First-principles data

Q: What does LDA give for ZnO (wurtzite), Cd content 25% of cation sites ((0001) film at 0% biaxial strain, one quasi-random Zn36Cd12O48 cell, uniform polarization reversal through the layered hexagonal structure) (remark: not checked against measurements)?
A: The switching barrier is 241.9 meV per formula unit, the energy of the reversed state relative to the start, with the dopants left in place is 0.7 meV per formula unit and the spontaneous polarization (half the charge switched along c) is 82.0 μC/cm².